molybdenum mononitride (MoN) (P3m1), neutral oxygen interstitial defect, 36-atom cell by PBEsol -> density of states within about 0.4 eV of the Fermi energy 0.519 states/eV per atom
BiCuSeTe(010) (Pmc2₁), 8.7 Å film by PBE -> calculated direct gap Eg,dir 0.418 eV